First-principles data

Compound	Symmetry	Case	Functional	Remark	Result	experimental value
CoNi2Ga3	P4/mmm	-	PBEsol+SOC	-	density of states within about 0.2 eV of the Fermi level 0.551 states/eV per atom	-
Ge6SiC	No. 156	+1.5% biaxial strain in the (0001) plane	PET-OMAD-S (machine-learned potential)	-	volume 20.0 Å³/atom	-
Tl2Cu6SeS3	No. 8	-	PET-OMat-S (machine-learned potential)	-	bulk modulus 39 GPa	-
TiMnRhSn	No. 216	-	SCAN	-	calculated smallest direct gap 0.600 eV	-
Si2N2O	No. 36	-4.5% biaxial strain in the (010) plane	r²SCAN	-	energy relative to the unstrained cell 51.56 meV/atom; mean in-plane stress, positive in tension -15.67 GPa	-
LiBC4N4	No. 215	-	r2SCAN+D3(BJ)-ATM	-	energy of formation -0.07 eV/atom	-
Zn2TiO4	No. 74	-	HSE06	-	calculated band gap 3.27 eV	Zn2TiO4 (cubic inverse spinel, Fd-3m): optical gap 3.56 eV (direct Tauc plot, phase assigned within multiphase powder, diffuse reflectance Tauc plot)
Ta2NbV2N5	No. 156	-	r²SCAN	-	density of states within about 0.2 eV of the Fermi level 0.063 states/eV per atom	-
Cs2SrI3Cl	Immm	-	PBEsol	doubtful	hole mass (harmonic mean over directions) 1.657 m_e	-
Ta2AgPt5	P4/mmm	-	HSE06	-	calculated band gap 0.00 eV	-
Cu3Sn4	No. 12	-	HSE06	-	calculated band gap 0.00 eV	-
ordered Sc0.5Ga0.5N	No. 129	on the lattice of ScAlN2	HSE06	-	calculated smallest direct gap 1.406 eV	-